formula & space group & system & functional & remark & result \\
\hline
magnesium germanium nitride & R3m, #160 & - & revPBE+D3(BJ) & - & bulk modulus B 131 GPa \\
Hf3Ag & Pm-3m, #221 & - & PBE & without LO-TO splitting & ω_max(Γ) 153 cm-1 \\
KPdIn & F-43m, #216 & - & PBE & - & cell parameter a 7.031 angstrom; theoretical density 4.974 g cm⁻³; mean NN distance 3.045 angstrom; shortest In nearest-neighbour distance 3.045 angstrom; longest In–neighbour distance in the first coordination sphere 3.045 angstrom \\
ordered RuGe0.25Si0.75 & R3, #146 & +1.5% uniaxial deformation along [0001], cell otherwise fixed & r2SCAN & - & calculated energy gap 0.24 eV \\
ordered Sn0.25Si0.75 & R3m, #160 & - & HSE06@PBE & - & calculated direct gap Eg,dir 0.814 eV \\
CsCl-type RuSi & Pm-3m & -3% uniaxial strain along [110] & PBE & without LO-TO splitting & ω_max(Γ) 284 cm-1 \\
α-lithium aluminate & - & biaxial ε∥ = +2.4%, (0001) plane & PBEsol+D3 & - & calculated energy gap 5.78 eV \\
TiAsCl & P3m1 & - & LDA & - & lowest zone-centre optic mode frequency (negative when imaginary) 157.0 cm-1 \\
Sc5In2N7 & C2/m, #12 & biaxial ε∥ = -0.75%, (001) plane & r2SCAN & doubtful & harmonic mean of the directional hole effective masses 0.638 m₀ \\
Si6Ge5Sn & Cm, #8 & - & GLLB-SC & - & harmonic mean of the directional hole effective masses 0.134 m₀ \\
KSrCO3F & P-6m2, #187 & +3% strain applied along the [0001] axis & PBEsol & - & average electron effective mass 0.61 m₀ \\
HfSSe & P3m1, #156 & +1.5% strain applied along the [0001] axis & optB88-vdW & - & E_strain 0.630 meV per atom; uniaxial normal stress (compression negative) 0.503 GPa \\